First-principles data

low-cristobalite SiO$_{2}$(101) (single-silanol coverage: 4.9 nm⁻²), band of the bend of OH bonded to Ge (one mode per cell) at the reacting site before the step Ge-O-H* + Hf(NMe2)4 → Ge-O-Hf(NMe2)3* + HNMe2 (earlier: GeCl4 binds at O-H and loses Cl as HCl, then H2O replaces the grafted group's Cl with OH, releasing HCl (three times)), cell area 1.6 nm²
functional: PBEsol
remark: not checked against measurements
IR intensity per cell with the field normal to the surface: 3.9 km/mol

monoclinic HfO$_{2}$, $\mathrm{Ni_{i}}$, net magnetization 1 μB (q = +3), 0 μB (q = +2)
functional: HISS
remark: the host itself traps this carrier about as well; this method missed its lab check
E(3+/2+) - E$_{VBM}$: 0.80 eV
E$_{CBM}$ - E(3+/2+): 5.78 eV